Compound, Space group, experiment, Functional, Onset of strong absorption (10 per μm) [eV], Reflectance at 589 nm [%], Refractive index at 589 nm, Extinction coefficient at 589 nm, Refractive index at 193 nm, Extinction coefficient at 193 nm
Si2As2O, Cmc21, -, HSE06 hybrid DFT, 3.168, 24.57, 2.966, 0.015, 2.114, 2.257
Zn3AsPO8, P1, -, DD-r²SCANH, 7.498, 6.165, 1.661, 0.000, 1.848, 0.002
cubic Ge1 Os1, P2₁3, -, TM, 0.855, 51.02, 4.695, 2.430, 2.870, 2.984
PbTi3O7, P21/m, -, GW (G₀W₀@HSE06), 5.017, 15.37, 2.290, 0.000, 2.746, 1.544
rhombohedral Ca2 La1 O6 Ru1, R3̄, -, MGGAC, 2.462, 20.50, 2.655, 0.019, 2.134, 0.980
BaSiN2, I-42d, -, r2SCAN meta-GGA, 3.190, 18.38, 2.501, 0.000, 2.594, 1.306
tetragonal Fe1 In3, P4₂/mnm, -, TM, 0.661, 54.06, 5.610, 2.270, 0.501, 2.256
trigonal O6 S2 Se1 Yb6, P3̄1m, -, r2SCAN meta-GGA, 4.871, 15.48, 2.297, 0.000, 2.865, 0.885
rhombohedral P4 Rh4 S3 Se1, R3, -, BEEF-vdW, 1.669, 53.28, 5.398, 2.298, 1.377, 2.002
triclinic Ir3 P8 Rh1, P1, -, evGW0@r²SCAN, 2.202, 41.60, 4.615, 0.281, 2.244, 2.659
O1-nickel dioxide, P3̄m1, -, rev-vdW-DF2, 1.285, 54.41, 4.383, 3.078, 0.921, 1.278
B8C4SeS3, C2, -, r2SCAN meta-GGA, 4.362, 23.49, 2.881, 0.002, 4.242, 1.915
orthorhombic Hg1 S1 Se4 Zn4, F222, -, GGA-PBEsol, 1.975, 28.21, 3.113, 0.654, 2.076, 1.941
Ca2AgAu3Si2S8, P2, -, r²SCAN0, 4.233, 16.35, 2.358, 0.000, 2.648, 1.647
SiO2, P1, "SiO2 (quartz): refractive index 1.544 (at 589 nm, single tabulated index)", TASK, 10.70, 2.247, 1.353, 0.000, 1.407, 0.000
cubic tribarium silicate (Ba₃SiO₅), P4̄3m, -, DD-r²SCANH, 7.456, 7.207, 1.734, 0.000, 2.035, 0.049